Calculated properties

InTaN2O (space group C2/m, no. 12); MACE-MPA-0 (machine-learned potential); min. optical phonon freq. at Γ (imag. as negative) -191.6 cm^-1
TaNb3S8 (space group P2/m, no. 10), -0.75% biaxial strain parallel to (001); GFN1-xTB (tight binding) (remark: doubtful: this method may have relaxed the cell to another structure than the given one); density of states N(E) averaged over approximately EF ± 0.4 eV 1.126 states/eV per atom; energy relative to the unstrained structure 0.840 meV per atom; ⟨σ∥⟩ (tension positive) -1.245 GPa
Li2CdSnS4 (space group Pmn21, no. 31), +1.5% biaxial strain parallel to (010); GGA-PBEsol; effective mass of electrons 0.25 mₑ
Th2Sb2TeSe (space group P21/m, no. 11), under 3 GPa; r²SCAN; unit-cell parameter a 8.661 angstrom; b lattice parameter 4.306 angstrom; lattice constant c 8.873 angstrom; ρ 9.173 g/cm^3; mean nearest-neighbour distance 3.091 angstrom
TaNb2CN2 (space group Imm2, no. 44), -3% biaxial strain parallel to (001); GGA-PBEsol; density of states N(E) averaged over approximately EF ± 0.2 eV 0.305 states/eV per atom; energy relative to the unstrained structure 38.04 meV per atom; ⟨σ∥⟩ (tension positive) -19.61 GPa
PtNiGe (space group Pm, no. 6), -0.8% biaxial strain parallel to (010); GGA-PBE; mean atomic volume 14.4 Å3/atom
PbSrGe2O6 (space group P4/mmm, no. 123); WC (remark: doubtful); density of states N(E) averaged over approximately EF ± 0.2 eV 0.033 states/eV per atom
Pt2GeSi (space group P21/m); GGA-PBE; ΔEf -0.55 eV per atom